When SiHF3 adsorbate on the Si-terminated (021) surface of ZrSi2 (axis setting c < a < b) is calculated with rev-vdW-DF2, the F-Si bond length within the adsorbate is 1.59 Å and the Si-H bond length within the adsorbate is 1.47 Å.